tetragonal BaBe$_{2}$PAs in #107 by PET-OMAD-S (machine-learned potential) -> C$_{44}$ 37.17 GPa, Poisson's ratio (Hill) 0.270, speed of sound (longitudinal, polycrystalline) 4.756 km s⁻¹, v$_{t}$ (polycrystal) 2.671 km s⁻¹, θ$_{D}$^el 335.3 K
La5YAu4In2 in I4mm by DFT (PBEsol) -> C$_{44}$ 21.42 GPa, Poisson's ratio (Hill) 0.375, speed of sound (longitudinal, polycrystalline) 3.138 km s⁻¹, v$_{t}$ (polycrystal) 1.405 km s⁻¹, θ$_{D}$^el 158.7 K